| Crystal | Symmetry | Case | Theory | Surface energy γ [J/m^2] |
|---|---|---|---|---|
| monoclinic CaLaCuTe3 | P21/m | (010) slab, 6.4 Å thin film | MACE-MPA-0 (machine-learned potential) | 0.59 |
| WAg | Cmme | (010) surface, 8.9 Å film | GGA-PBEsol | 2.01 |
| tetragonal LaRuCoB2 | I-4m2 | (100) slab, 7.5 Å thin film | GGA-PBEsol | 2.32 |
| zircon-type ScVO4 | I41/amd | (110) surface, 9.6 Å film | HSE | 0.74 |